We ran DFT (PBEsol) on the SiO2(0.4 nm)/HfO2(2.75 nm)/TiN structure having 1 Al and 1 Sc in its capping plane, 3 atom(s) missing from its oxygen plane and 4 missing from its contact plane and found that its work of separation is 8.33 J m⁻².